Computed values

MnCr2IrO8 [Cmmm, No. 65] by r2SCAN+U -> Mn–O nearest-neighbor distance 1.90 Å, Cr–O nearest-neighbor distance 1.91 Å, Ir–O nearest-neighbor distance 1.93 Å
LaMgSn2 [I-42m] by r2SCAN -> minimum Sn–Sn interatomic distance 2.94 Å, Mg–Sn nearest-neighbor distance 3.06 Å, La–Sn nearest-neighbor distance 3.27 Å
Sr2MgPd3As4 [P-4m2, No. 115] by r2SCAN -> Pd–As nearest-neighbor distance 2.53 Å, Mg–As nearest-neighbor distance 2.67 Å, Sr–As nearest-neighbor distance 3.35 Å
Ba6As2PO [P21/c, No. 14] by r2SCAN+rVV10 -> Ba–O nearest-neighbor distance 2.72 Å, Ba–P nearest-neighbor distance 3.08 Å, Ba–As nearest-neighbor distance 3.30 Å
Cs4CuAuP2 [C2/m, No. 12] by r2SCAN+rVV10 -> Cu–P nearest-neighbor distance 2.22 Å, Au–P nearest-neighbor distance 2.40 Å, Cs–Au nearest-neighbor distance 3.59 Å
LaPt5Si2 [Immm, No. 71] by r2SCAN -> Pt–Si nearest-neighbor distance 2.35 Å, La–Si nearest-neighbor distance 3.20 Å
Rb2CdUSe4 [P2/m, No. 10] by r2SCAN+rVV10 -> U–Se nearest-neighbor distance 2.83 Å, Cd–Se nearest-neighbor distance 2.86 Å, Rb–Se nearest-neighbor distance 3.34 Å
Mg4Rh5In [P4/mmm, No. 123] by r2SCAN -> Mg–Rh nearest-neighbor distance 2.68 Å, Rh–In nearest-neighbor distance 2.73 Å
Sr5Ga2Sb [I4/mcm, No. 140] by r2SCAN -> minimum Ga–Ga interatomic distance 2.58 Å, Sr–Ga nearest-neighbor distance 3.29 Å, Sr–Sb nearest-neighbor distance 3.57 Å
Cu2Se3 [Fdd2, No. 43] by r2SCAN -> Cu–Se nearest-neighbor distance 2.34 Å
C3H7N2NaO5 [P212121, No. 19] by r2SCAN+rVV10 -> N–H nearest-neighbor distance 1.03 Å, C–H nearest-neighbor distance 1.09 Å, O–N nearest-neighbor distance 1.25 Å, C–O nearest-neighbor distance 1.26 Å, Na–O nearest-neighbor distance 2.35 Å
Sc3CuZn3 [Imm2, No. 44] by r2SCAN -> Cu–Zn nearest-neighbor distance 2.40 Å, minimum Zn–Zn interatomic distance 2.53 Å, Sc–Cu nearest-neighbor distance 2.76 Å, Sc–Zn nearest-neighbor distance 2.83 Å
Y3Pt5Si [Imma, No. 74] by r2SCAN -> Pt–Si nearest-neighbor distance 2.42 Å, Y–Pt nearest-neighbor distance 2.86 Å
VMn2Zn [P4/mmm, No. 123] by r2SCAN -> V–Mn nearest-neighbor distance 2.63 Å, Mn–Zn nearest-neighbor distance 2.65 Å
Y5SnGe2 [I4/mcm, No. 140] by r2SCAN -> Y–Ge nearest-neighbor distance 2.90 Å, Y–Sn nearest-neighbor distance 3.33 Å
YCoGe [P4/nmm, No. 129] by r2SCAN -> Co–Ge nearest-neighbor distance 2.46 Å, Y–Co nearest-neighbor distance 2.85 Å
Ni4PdCu4 [I4/mmm, No. 139] by r2SCAN -> minimum Ni–Ni interatomic distance 2.37 Å, minimum Cu–Cu interatomic distance 2.46 Å, Pd–Cu nearest-neighbor distance 2.57 Å
SrLuCuTeSe2 [Cmcm, No. 63] by r2SCAN+rVV10 -> Cu–Se nearest-neighbor distance 2.45 Å, Cu–Te nearest-neighbor distance 2.61 Å, Lu–Se nearest-neighbor distance 2.82 Å, Sr–Se nearest-neighbor distance 3.14 Å
YCrGa5 [P4/mmm, No. 123] by r2SCAN -> Cr–Ga nearest-neighbor distance 2.55 Å, minimum Ga–Ga interatomic distance 2.75 Å, Y–Ga nearest-neighbor distance 3.01 Å
Ba3BiRuIrO9 [Cc, No. 9] by r2SCAN -> Ru–O nearest-neighbor distance 1.92 Å, Ir–O nearest-neighbor distance 1.99 Å, Bi–O nearest-neighbor distance 2.22 Å, Ba–O nearest-neighbor distance 2.73 Å
Au8In [I4/mmm, No. 139] by r2SCAN -> minimum Au–Au interatomic distance 2.91 Å, Au–In nearest-neighbor distance 2.91 Å
TaFe2B2 [I4/mmm] by r2SCAN -> minimum B–B interatomic distance 1.74 Å, Fe–B nearest-neighbor distance 2.18 Å, Ta–B nearest-neighbor distance 2.49 Å
Ag2PtIn [P4/mmm, No. 123] by r2SCAN -> minimum Ag–Ag interatomic distance 2.82 Å, Pt–In nearest-neighbor distance 2.82 Å
LiHfNiAl [F-43m, No. 216] by r2SCAN -> Hf–Ni nearest-neighbor distance 2.63 Å, Li–Al nearest-neighbor distance 2.63 Å, Li–Hf nearest-neighbor distance 2.63 Å
PaCuPO [P4/nmm, No. 129] by r2SCAN -> Pa–O nearest-neighbor distance 2.34 Å, Cu–P nearest-neighbor distance 2.38 Å
Ba2Au2In [C2/c, No. 15] by r2SCAN -> minimum Au–Au interatomic distance 2.89 Å, Au–In nearest-neighbor distance 2.91 Å, Ba–Au nearest-neighbor distance 3.37 Å
Ag2Sn3I8 [C2/m, No. 12] by r2SCAN+rVV10 -> Ag–I nearest-neighbor distance 2.76 Å, Sn–I nearest-neighbor distance 3.15 Å
Co5Se8 [F-43m, No. 216] by r2SCAN -> Co–Se nearest-neighbor distance 2.31 Å
BaThF6 [P-1, No. 2] by r2SCAN -> Th–F nearest-neighbor distance 2.27 Å, Ba–F nearest-neighbor distance 2.63 Å
ScNiPb [P-62m, No. 189] by r2SCAN -> Ni–Pb nearest-neighbor distance 2.69 Å, Sc–Ni nearest-neighbor distance 2.88 Å
MnAu2Zn6 [C2/m, No. 12] by r2SCAN -> minimum Zn–Zn interatomic distance 2.66 Å, Au–Zn nearest-neighbor distance 2.68 Å, Mn–Au nearest-neighbor distance 2.73 Å
ScZr [C2/m, No. 12] by r2SCAN -> minimum Sc–Sc interatomic distance 3.12 Å, minimum Zr–Zr interatomic distance 3.17 Å